With DFT-HSE06, we obtain for a Ga atom occupying a Hf lattice site adjacent to a N atom occupying an O lattice site in ordered Hf<sub>0.5</sub>Zr<sub>0.5</sub>O<sub>2</sub> [Pc, no. 7] (polar orthorhombic phase, Hf and Zr in alternate (001) planes, charge -1, spin 1/2, on the O site with 2 Hf and 1 Zr at a mean 2.11 Å, about C1 symmetry, nucleus: Hf with 6 O at 2.03 to 2.29 Å and 1 N at 2.22 Å, 2.22 Å from the atom with the most spin) (remark: this charge is never the stable one; the isotropic part lacks core polarization) a principal ¹⁷⁷Hf hyperfine value (smallest in size) of -18.8 MHz, a principal ¹⁷⁷Hf hyperfine value (middle in size) of -19.7 MHz and a principal ¹⁷⁷Hf hyperfine value (largest in size) of -21.5 MHz.

With DFT-HSE06, we obtain for a F atom occupying an O lattice site adjacent to a Nb atom occupying a Hf lattice site in monoclinic HfO<sub>2</sub> (charge -1, spin 1/2, on the O site with 3 Hf at a mean 2.08 Å, about C1 symmetry, nucleus: Hf with 7 O at 2.08 to 2.25 Å, 3.21 Å from the atom with the most spin) (remark: hardly checked against measurements for such a metal; this charge is never the stable one; the isotropic part lacks core polarization) a principal ¹⁷⁷Hf hyperfine value (smallest in size) of 1.72 MHz, a principal ¹⁷⁷Hf hyperfine value (middle in size) of 8.27 MHz and a principal ¹⁷⁷Hf hyperfine value (largest in size) of 9.47 MHz.